{"formula": "CuInSn", "sg": "No. 129", "xc": "MACE-MPA-0 (machine-learned potential)", "isotropic shear modulus μ (Hill approximation) [GPa]": 15.97, "modulus of elasticity (Hill average) [GPa]": 43.73, "C11 [GPa]": 75.54, "C12 [GPa]": 52.02, "C13 [GPa]": 41.46, "C33 [GPa]": 81.30}